First-principles data

Compound, System, Theory, Remark, Result
"hydroxylated (101) surface of α-cristobalite SiO2, 4.9 OH nm⁻², all single silanols", "reaction O-Si(SiCl3)Cl2* + H → O-Si(SiCl3)Cl* + HCl (ligand's removal by a hydrogen atom; following O-H* + Si2Cl6 → O-Si(SiCl3)Cl2* + HCl; the grafted Si is bonded to one O of the surface; SiCl3 = trichlorosilyl), 1.63 nm² cell", RPBE//r2SCAN+rVV10, not checked against measurements, "precursor-state adsorption energy before reaction (negative = bound) 0.05 eV; net reaction energy including product desorption, from separated reactants to separated products -0.07 eV; pre-desorption reaction energy, from separated reactants to adsorbed products -0.16 eV; energy cost of desorbing the gaseous product from the surface 0.09 eV"
"Si(110), with one H on each top Si atom", "etch step H2O2(g) → H2O (near the surface, with no covalent bond to it) + O (on the site's own Si and its neighbour Si), with the surface's Si-Si parted (the first reaction of H2O2 near the Si-Si back bond of (*Si)(*SiH)2Si(OH)), 1.25 nm² cell", rev-vdW-DF2//r2SCAN+rVV10, not checked against measurements, adsorption energy of the pre-reaction complex (negative if exothermic) -0.38 eV; reaction energy from separated reactants to product -4.93 eV